First-principles data

- InGaZnO₄ (amorphous, low density, 5.24 g/cm³), O atom (bonded to 3 In and 1 Zn; 3.27 Å from the defect) at an O vacancy holding one H (charge -1; as H on metal; the missing O was bonded to 2 In and 1 Ga; nearest metals Ga at 1.8 Å, In at 2.2 Å, In at 2.5 Å, Ga at 3.2 Å and In at 3.5 Å): r2SCAN (remark: such values missed their lab check; a learned potential made the glass; metals trap two of the electrons, and in HSE06 such forms are almost never as stable as charge +1; includes a lasting rearrangement of the glass) quadrupole coupling C_Q of ¹⁷O -0.82 MHz, field-gradient asymmetry η 0.28